Calculated properties

Mg2P2Se6 (space group C2/m) by r2SCAN+rVV10 → single-layer thickness (outermost atoms, center to center) 3.43 Å, relaxation strain of the exfoliated layer 0.0 %, interlayer d-spacing of the bulk 6.82 Å, closest interlayer contact distance 3.99 Å